Simulation summary

* PbCd2SeTe2 (Cm, no. 8): r2SCAN frequency of the lowest Γ-point optical mode (negative values denote imaginary frequencies) 12.71 cm^-1
* SbB3N4 (Imm2): PBE+D3(BJ) DOS within ~0.2 eV of E_F 0.217 states/eV per atom